Simulation summary

monoclinic C₂Cl₃N (P2₁/c, no. 14) (at 1.5 GPa) was studied in LDA (remark: doubtful), where its hole effective mass (harmonic mean over directions) equals 2.843 m₀.